Compound; Space group; Case; Functional; Remark; Result
rutile germanium dioxide; P4₂/mnm; Ge vacancy next to Ge-site Sb (V(Ge)–Sb(Ge)), charge -2, spin 1/2, about C1 symmetry, nucleus: Ge with 6 O at 1.85 to 1.91 Å, 1.91 Å from the atom with the most spin; r2SCAN on HSE06 geometries; -; "e²qQ/h of ⁷³Ge 12.3 MHz; integrated spin magnetization in the atom's Voronoi volume -0.009 electrons"
wurtzite gallium nitride; -; Ga-site Ge next to Ga-site Fe (Ge(Ga)–Fe(Ga)), charge 0, spin 2, about C1 symmetry, nucleus: Ge with 4 N at 1.83 to 1.89 Å, part of the defect, 3.22 Å from the atom with the most spin; r2SCAN on HSE06 geometries; -; "e²qQ/h of ⁷³Ge 17.8 MHz; integrated spin magnetization in the atom's Voronoi volume 0.003 electrons"
alpha-alumina; R-3c; Al-site Si next to Al-site Ge (Si(Al)–Ge(Al)), charge -1, spin 1/2, about C3 symmetry, nucleus: Ge with 3 O at 2.04 Å, part of the defect and with the most spin; r2SCAN on HSE06 geometries; this charge is never the stable one; "e²qQ/h of ⁷³Ge 154 MHz; integrated spin magnetization in the atom's Voronoi volume 0.558 electrons"
cubic yttrium oxide; -; Y-site Ge next to Y-site Ge (Ge(Y)–Ge(Y)), charge +1, spin 1/2, on the Y site with 6 O at a mean 2.28 Å and the Y site with 6 O at a mean 2.28 Å, about C1 symmetry, nucleus: Ge with 4 O at 1.77 to 1.81 Å, part of the defect, 3.89 Å from the atom with the most spin; DD-PBE0 on HSE06 geometries; this charge is never the stable one; "e²qQ/h of ⁷³Ge 29.3 MHz; integrated spin magnetization in the atom's Voronoi volume 0.001 electrons"
cubic diamond (carbon); -; substitutional Mg next to substitutional Ge (Mg(C)–Ge(C)), charge +1, spin 1/2, about Cs symmetry, nucleus: Ge with 4 C at 1.85 to 2.35 Å and 1 Mg at 2.25 Å, part of the defect, 2.45 Å from the atom with the most spin; DD-PBE0 on HSE06 geometries; -; "e²qQ/h of ⁷³Ge -62.7 MHz; integrated spin magnetization in the atom's Voronoi volume -0.009 electrons"
4H-silicon carbide; P6₃mc; Si-site Ge next to C-site B (Ge(Si)–B(C)), 4H polytype, charge +1, spin 1, on the hexagonal site of Si and the quasi-cubic site of C, about C1 symmetry, nucleus: Ge with 3 C at 1.94 to 1.96 Å and 1 B at 2.04 Å, part of the defect, 2.04 Å from the atom with the most spin; HSE06; "the ground state is unsure; the sign means little, as η is near 1"; "e²qQ/h of ⁷³Ge 16.1 MHz; quadrupole asymmetry parameter 0.99"
w-aluminum nitride; -; Al-site Ge next to Al-site Be (Ge(Al)–Be(Al)), charge -1, spin 1/2, about Cs symmetry, nucleus: Ge with 4 N at 1.95 to 2.00 Å, part of the defect and with the most spin; DD-PBE0 on HSE06 geometries; "this charge is never the stable one; the sign means little, as η is near 1"; e²qQ/h of ⁷³Ge -18.5 MHz
alpha-quartz silica; -; Si-site Hf next to Si-site Ge (Hf(Si)–Ge(Si)), charge -1, spin 1/2, about C1 symmetry, nucleus: Ge with 4 O at 1.79 to 1.96 Å, part of the defect and with the most spin; DD-PBE0 on HSE06 geometries; a lower, rearranged state exists; "e²qQ/h of ⁷³Ge 45.7 MHz; integrated spin magnetization in the atom's Voronoi volume 0.555 electrons"